Simulation summary

Calculations on O28 Si8 Tc1 Y7 (P1) with r2SCAN (remark: the magnetic order is undecided) yield a site magnetic moment (max.) of 2.45 μ_B, a μ_0M_s of 0.08 T and an energy change from FM to the most stable non-FM ordering of -1 meV per magnetic atom.
Calculations on Al2 N4 Si1 Zn1 (102) (I-42m) with r2SCAN yield an ionization potential (IP) of 5.38 eV.
Calculations on Ge12 O48 Pb1 Si11 (20-1) (C2) with r2SCAN yield a γ_surf of 1.00 J/m^2.
With HSE06, we obtain for KNa2NbS4 (P-421c) a theoretical minimum vertical gap between the valence and conduction bands of 2.93 eV.
With r2SCAN+rVV10, we obtain for Co3 Pd1 Te4 (P-42m) a shear modulus of elasticity of 20 GPa and a Young's modulus E of 50 GPa.
Calculations on O2 Sc2 Te1 (C2/c) with G0W0 with spin-orbit coupling yield a theoretical energy gap of 2.25 eV.
Calculations on the (100) surface of Sr2CdWO6 (P21/c) with r2SCAN (remark: perhaps lowered by a distortion) yield a γ_surf of 1.04 J/m^2.
Calculations on Al4 Au2 Ni3 (I4/mmm) with r2SCAN yield a magnetic moment of 0.00 Bohr magnetons per atom.
With r2SCAN, we obtain for Mo2 Ni3 Pd3 W1 (Pmmn) a mean atomic volume of 13.5 Å^3/atom.
With r2SCAN, we obtain for HfMo2N4 (Pnnm) an incompressibility of 263 GPa.
With r2SCAN+rVV10, we obtain for As23 Gd1 Se24 Te12 (Cm) a theoretical energy gap of 0.86 eV.
With HSE06, we obtain for Cd1 In2 S6 Se2 Sn2 (Imm2) a theoretical minimum vertical gap between the valence and conduction bands of 1.57 eV.
With r2SCAN+rVV10, we obtain for Cd1 La1 Sb2 (P4/nmm) a density of 7.41 g/cm3, an energy relative to competing phases of 66 meV/atom, a cohesive energy Ec of 3.56 eV/atom and a N(EF) of 0.58 per eV per atom.
With r2SCAN, we obtain for C2 Mo1 N2 Ru1 Zr4 (Pmma) a density of 7.80 g/cm3, an energy relative to competing phases of 25 meV/atom, a cohesive energy Ec of 7.16 eV/atom and a N(EF) of 0.29 per eV per atom.
Calculations on coesite (SiO2) with r2SCAN yield an electronic part of the relative permittivity at the r²SCAN level of 2.54. Measurements on SiO2 (phase not stated) find an electronic permittivity of 2.3 (from n squared).
Calculations on N2 Th1 Ti1 (Pnma) with r2SCAN yield an incompressibility of 218 GPa.
With HSE06, we obtain for RbLiSe (P4/nmm) a theoretical energy gap of 3.37 eV.
Calculations on the (010) surface of Mg4Rh2CuAgSb4 (Pc) with RPBE yield a DFT-RPBE adsorption energy E_ads of H of -0.30 eV.
With r2SCAN, we obtain for Ag6 O8 Te1 (R-3) a site magnetic moment (max.) of 0.34 μ_B, a μ_0M_s of 0.00 T and an energy change from FM to the most stable non-FM ordering of -13 meV per magnetic atom.
Calculations on Cu1 O4 Re1 (P-3) with r2SCAN+U+rVV10 yield a magnetic moment of 0.00 Bohr magnetons per atom.
With r2SCAN, we obtain for Be3 Cu1 (10-17) (R3m) a γ_surf of 2.49 J/m^2.
Calculations on Co2 Sc2 Sn1 (P4/mbm) with r2SCAN yield a formation energy per atom of -0.37 eV/atom.
Calculations on Bi2 S2 Te1 (301) (Pnma) with r2SCAN+rVV10 yield a γ_surf of 0.26 J/m^2.
With r2SCAN, we obtain for hexagonal MnPtGa a formation energy per atom of -0.66 eV/atom.
With r2SCAN, we obtain for La4 Ni3 Os1 (Pmm2) a mean atomic volume of 23.1 Å^3/atom.
With RPBE, we obtain for C1 O1 Sc2 (P-6m2) (remark: −0.55 eV on another face) a DFT-RPBE adsorption energy E_ads of N of -0.81 eV.
Calculations on Ba1 Pb1 S2 (C2/c) with r2SCAN+rVV10 yield a formation energy per atom of -1.56 eV/atom.
With r2SCAN, we obtain for In1 Sn4 Te2 (R3m) a magnetic moment of 0.00 Bohr magnetons per atom.
Calculations on Be1 Cs2 I4 (Pnma) with r2SCAN+rVV10 yield an incompressibility of 13 GPa.
With HSE06, we obtain for Ba1 Ca1 Cl2 H4 Sr1 (P4/nmm) a theoretical energy gap of 2.58 eV.
Calculations on Hf on Ga's site in SrNdGaO4 (P4/nmm) with a hydrogen-like model (on r2SCAN's band mass) (remark: a hydrogen-like estimate; 4f levels left out) yield a depth of the deepest CTL from the closest band edge (HSE06 hybrid functional) of 0.02 eV and an EC − ED for Hf (HSE06) of 0.02 eV.
With r2SCAN, we obtain for Ir1 Ru1 Y2 (Pmma) a magnetic moment of 0.00 Bohr magnetons per atom.